DFT results

SnGeSi14 (P-42m) / GFN1-xTB (tight binding) (remark: without LO-TO splitting) / highest optical phonon frequency at Γ: 462 1/cm